Computed values

GaAs [F-43m], under a constant hydrostatic pressure of 4 GPa, in shear on (111) along [11-2], other stresses relaxed, stress and strain counted from the hydrostatic state by DFT (PBEsol) (remark: not checked against measurements) -> ideal shear strength τ<sub>max</sub> (first peak of true stress vs. strain) 4.57 GPa, γ<sub>eng</sub> at τ<sub>peak</sub> 24.5 %